Calculated properties

Compound; Symmetry; Functional; Relative change in cell parameter a (%) for a relative volume change of 1%; Axial strain ε_b (%) at a volume strain of 1%; Relative change in cell parameter c (%) for a relative volume change of 1%
RuOCl2; Immm; r2SCAN+rVV10; 0.03; 0.04; 0.93